Simulation summary

| Formula | System | Method | Result |
|---|---|---|---|
| Ru(C6H6) + H2 → RuH2(C6H6) (gas phase, oxidative addition) | - | ωB97X-V | q_Hirshfeld(Ru) in the first reactant 0.20 e |
| gas-phase reaction Ru(tmm)(CO)2 + Si(OOH)(OSiH3)3 → RuH(OOSi(OSiH3)3)(tmm)(CO)2 | second reactant: a molecular model of a hydroperoxide; surface modeled: silica; tmm: trimethylenemethane | ωB97X-D3(BJ) | q_Hirshfeld(Ru) in the first reactant 0.34 e; length of the reacting H–O bond in the second reactant 0.97 Å; Mayer bond order of the reacting H-O bond in the second reactant 0.96 |
| the gas-phase oxidative addition Ru(C6H6) + SiH2Cl2 → RuH(SiHCl2)(C6H6) | - | ωB97X-V | q_Hirshfeld(Ru) in the first reactant 0.20 e |
| gas-phase oxidative addition Ru(dmbd)(CO)2 + Si2H6 → Ru(SiH3)2(dmbd)(CO)2 | dmbd: 2,3-dimethylbutadiene | ωB97X-D3(BJ) | q_Hirshfeld(Ru) in the first reactant 0.30 e; Si-Si bond length (reacting bond, second reactant) 2.33 Å; Si-Si Mayer bond order (reacting bond, second reactant) 0.95; Hirshfeld charge of the reacting Si atom in the second reactant 0.2 e |
| gas-phase reaction RuO4 + HOSiH2OSiH2OH → RuO3(OSiH2OSiH2OH)(OH) | second reactant: a molecular model of a pair of neighbouring silanols; surface modeled: silica | ωB97X-D3(BJ) | q_Hirshfeld(Ru) in the first reactant 1.07 e; length of the reacting H–O bond in the second reactant 0.97 Å; Mayer bond order of the reacting H-O bond in the second reactant 0.93 |
| Ru(CH2CHCH2)2 + H2 → RuH2(CH2CHCH2)2 (gas phase, oxidative addition) | - | ωB97X-D3(BJ) | q_Hirshfeld(Ru) in the first reactant 0.36 e; H-H bond length (reacting bond, second reactant) 0.76 Å; H-H Mayer bond order (reacting bond, second reactant) 1.00 |
| the gas-phase reaction RuO4 + Si(OH)3(Si(OH)3) → RuO2(OSi(OH)3)2 | second reactant: a molecular model of an oxygen vacancy, which is an Si-Si bond; surface modeled: silica | ωB97X-D3(BJ) | q_Hirshfeld(Ru) in the first reactant 1.07 e; Si-Si bond length (reacting bond, second reactant) 2.32 Å; Si-Si Mayer bond order (reacting bond, second reactant) 0.88; Hirshfeld charge of the reacting Si atom in the second reactant 0.42 e |
| gas-phase reaction Ru(C2H5)Cp(CO) + Si(OH)(OSiH3)3 → RuH(OSi(OSiH3)3)(C2H5)Cp(CO) | second reactant: a molecular model of a lone silanol; surface modeled: silica | ωB97X-D3(BJ) | q_Hirshfeld(Ru) in the first reactant 0.29 e; length of the reacting H–O bond in the second reactant 0.96 Å; Mayer bond order of the reacting H-O bond in the second reactant 0.93 |
| the gas-phase oxidative addition Ru(tmm)(CO)2 + CH4 → RuH(CH3)(tmm)(CO)2 | tmm: trimethylenemethane | ωB97X-D3(BJ) | q_Hirshfeld(Ru) in the first reactant 0.34 e; length of the reacting C–H bond in the second reactant 1.10 Å; Mayer bond order of the reacting C-H bond in the second reactant 1.00; Hirshfeld (stockholder) charge of carbon in the second reactant -0.17 e |
| the gas-phase reaction Ru(tmm)(CO)2 + SiH3NHSiH3 → RuH(N(SiH3)2)(tmm)(CO)2 | second reactant: a molecular model of an imide bridge; surface modeled: silicon nitride; tmm: trimethylenemethane | ωB97X-D3(BJ) | q_Hirshfeld(Ru) in the first reactant 0.34 e; length of the reacting H–N bond in the second reactant 1.01 Å; Mayer bond order of the reacting H-N bond in the second reactant 0.91 |
| the gas-phase oxidative addition Ru(CH3)Cp(CO) + HCl → RuH(CH3)CpCl(CO) | - | ωB97X-D3(BJ) | q_Hirshfeld(Ru) in the first reactant 0.32 e; length of the reacting Cl–H bond in the second reactant 1.28 Å; Mayer bond order of the reacting Cl-H bond in the second reactant 0.99; Hirshfeld (stockholder) charge of chlorine in the second reactant -0.13 e |